diamond cubic silicon (#227), F interstitial next to the O interstitial, charge 0, spin 1/2, about Cs symmetry, nucleus: F with 1 Si at 1.63 Å, part of the defect, 2.4 Å from the atom with the most spin; HSE06 (remark: this charge is never the stable one; in a test radical the isotropic part was over 25% off the all-electron value); principal ¹⁹F hyperfine value (smallest in size): 229 MHz; principal ¹⁹F hyperfine value (middle in size): 230 MHz; principal ¹⁹F hyperfine value (largest in size): 321 MHz; core-polarization part of the isotropic ¹⁹F hyperfine coupling: -16.7 MHz
α-quartz SiO2 (P3221), F on O's site next to interstitial F, charge -1, spin 1/2, about C1 symmetry, nucleus: F with 1 Si at 1.74 Å, part of the defect, 2.19 Å from the atom with the most spin; HSE06 (remark: this charge is never the stable one; in a test radical the isotropic part was over 25% off the all-electron value); principal ¹⁹F hyperfine value (smallest in size): 360 MHz; principal ¹⁹F hyperfine value (middle in size): 363 MHz; principal ¹⁹F hyperfine value (largest in size): 856 MHz; core-polarization part of the isotropic ¹⁹F hyperfine coupling: -106 MHz
ordered Hf₀.₅Zr₀.₅O₂ (#7), F-on-O substitution, polar orthorhombic phase, Hf and Zr in alternate (001) planes, charge 0, spin 1/2, on the O site with 1 Hf and 2 Zr at a mean 2.11 Å, about C1 symmetry, nucleus: F with 2 Zr at 2.20 to 2.30 Å, 1 Hf at 2.23 Å and 1 O at 2.47 Å, part of the defect, 2.2 Å from the atom with the most spin; HSE06 (remark: in a test radical the isotropic part was over 25% off the all-electron value); principal ¹⁹F hyperfine value (smallest in size): -10.9 MHz; principal ¹⁹F hyperfine value (middle in size): 11.4 MHz; principal ¹⁹F hyperfine value (largest in size): -11.9 MHz; core-polarization part of the isotropic ¹⁹F hyperfine coupling: -1.48 MHz
monoclinic ZrO2 (P21/c), F on O's site next to interstitial H, charge +1, spin 1/2, on the O site with 3 Zr at a mean 2.09 Å, about C1 symmetry, nucleus: F with 3 Zr at 2.21 to 2.29 Å, 1 H at 2.31 Å and 1 O at 2.49 Å, part of the defect, 2.23 Å from the atom with the most spin; HSE06 (remark: this charge is never the stable one; in a test radical the isotropic part was over 25% off the all-electron value); principal ¹⁹F hyperfine value (smallest in size): -4.97 MHz; principal ¹⁹F hyperfine value (middle in size): -6.38 MHz; principal ¹⁹F hyperfine value (largest in size): 6.74 MHz; core-polarization part of the isotropic ¹⁹F hyperfine coupling: -0.63 MHz
IGZO (InGaZnO₄) (#10), F-on-O substitution next to the F interstitial, Ga and Zn ordered in rows, charge +2, spin 1, on the O site with 2 Ga and 2 Zn at a mean 1.99 Å, about C1 symmetry, nucleus: F with 1 Ga at 1.89 Å and 2 Zn at 2.00 to 2.03 Å, part of the defect, 4.51 Å from the atom with the most spin; HSE06 (remark: the defect's images may have set the spin's place; in a test radical the isotropic part was over 25% off the all-electron value); principal ¹⁹F hyperfine value (smallest in size): -0.32 MHz; principal ¹⁹F hyperfine value (middle in size): -8.06 MHz; principal ¹⁹F hyperfine value (largest in size): 47.7 MHz; core-polarization part of the isotropic ¹⁹F hyperfine coupling: -13.5 MHz
sapphire (alumina), F-on-O substitution next to an Al monovacancy, charge -1, spin 1/2, about C1 symmetry, nucleus: F with 3 Al at 1.84 to 2.05 Å, part of the defect, 3.1 Å from the atom with the most spin; HSE06 (remark: in a test radical the isotropic part was over 25% off the all-electron value); principal ¹⁹F hyperfine value (smallest in size): -4.74 MHz; principal ¹⁹F hyperfine value (middle in size): -4.89 MHz; principal ¹⁹F hyperfine value (largest in size): 5.76 MHz; core-polarization part of the isotropic ¹⁹F hyperfine coupling: -0.95 MHz
diamond (carbon), F on a lattice site, charge 0, spin 3/2, about C3v symmetry, nucleus: F with 1 C at 1.35 Å, part of the defect, 2.02 Å from the atom with the most spin; HSE06 (remark: a state with opposed spins is lower; not HSE06's ground state; in a test radical the isotropic part was over 25% off the all-electron value); principal ¹⁹F hyperfine value (smallest in size): 909 MHz; principal ¹⁹F hyperfine value (middle in size): 999 MHz; principal ¹⁹F hyperfine value (largest in size): 999 MHz; core-polarization part of the isotropic ¹⁹F hyperfine coupling: -44.8 MHz
bixbyite indium oxide, F interstitial next to the F interstitial, charge -1, spin 1/2, about C1 symmetry, nucleus: F with 2 In at 2.12 to 2.16 Å and 1 O at 2.31 Å, part of the defect, 2.31 Å from the atom with the most spin; HSE06 (remark: in a test radical the isotropic part was over 25% off the all-electron value); principal ¹⁹F hyperfine value (smallest in size): -6.75 MHz; principal ¹⁹F hyperfine value (middle in size): -7.56 MHz; principal ¹⁹F hyperfine value (largest in size): 345 MHz; core-polarization part of the isotropic ¹⁹F hyperfine coupling: -80.5 MHz
rutile TiO2 (P42/mnm), F on O's site, charge 0, spin 1/2, about Cs symmetry, nucleus: F with 3 Ti at 2.08 to 2.14 Å, part of the defect, 2.08 Å from the atom with the most spin; HSE06 (remark: in a test radical the isotropic part was over 25% off the all-electron value); principal ¹⁹F hyperfine value (smallest in size): -18.2 MHz; principal ¹⁹F hyperfine value (middle in size): -21.2 MHz; principal ¹⁹F hyperfine value (largest in size): 25.6 MHz; core-polarization part of the isotropic ¹⁹F hyperfine coupling: -4.52 MHz
hexagonal lanthanum oxide (#164), F-on-O substitution, charge 0, spin 1/2, on the O site with 6 La at a mean 2.73 Å, about C3v symmetry, nucleus: F with 6 La at 2.79 to 2.84 Å and 6 O at 3.08 to 3.11 Å, part of the defect, 5.04 Å from the atom with the most spin; HSE06 (remark: this charge is never the stable one; the defect's images may have set the spin's place; in a test radical the isotropic part was over 25% off the all-electron value); principal ¹⁹F hyperfine value (smallest in size): -3.21 MHz; principal ¹⁹F hyperfine value (middle in size): -3.21 MHz; principal ¹⁹F hyperfine value (largest in size): 7.98 MHz; core-polarization part of the isotropic ¹⁹F hyperfine coupling: -0.90 MHz